formula  case  theory  remark  result
vacant oxygen site near the boundary between amorphous SiO<sub>2</sub> and the (-201) face of β-phase Ga<sub>2</sub>O<sub>3</sub>  β-Ga<sub>2</sub>O<sub>3</sub> side of interface 1, 2.9 Å deep, site bound to 4 Ga atoms  r2SCAN  one site in one model; one charge is only metastable; the same calculation in HSE06 missed its lab check  transition level above valence band of β-Ga2O3 (0/-1) 3.35 eV
interstitial O near the interface of amorphous Al2O3 on β-Ga2O3(-201)  0.7 Å into the β-Ga2O3 from interface 1, bonded to 3 Ga at charge +1, bonded to 3 Ga at charge -2  HISS  one site in one model; the defect moves or rebonds away from this site; the same calculation in HSE06 missed its lab check  transition level above valence band of β-Ga2O3 (+1/0) 1.83 eV